1. monoclinic HfO2, Tc dopant on a Hf site, charge -1, spin 1, about C1 symmetry, nucleus: Hf with 7 O at 2.04 to 2.25 Å, 3.39 Å from the atom with the most spin: PBEsol on HSE06 geometries (remark: hardly checked against measurements for such a metal; the isotropic part lacks core polarization) ¹⁷⁷Hf Fermi contact hyperfine interaction 7.06 MHz, axial part (A∥ − A_iso)/2 of the ¹⁷⁷Hf hyperfine tensor 0.35 MHz
2. ordered Hf0.5Zr0.5O2 (space group Pc), H_i-W_Hf complex, polar orthorhombic phase, Hf and Zr in alternate (001) planes, charge 0, spin 1/2, about C1 symmetry, nucleus: Hf with 7 O at 2.04 to 2.28 Å, 3.82 Å from the atom with the most spin: r2SCAN on HSE06 geometries (remark: hardly checked against measurements for such a metal; the isotropic part lacks core polarization) ¹⁷⁷Hf Fermi contact hyperfine interaction 6.71 MHz, axial part (A∥ − A_iso)/2 of the ¹⁷⁷Hf hyperfine tensor 0.46 MHz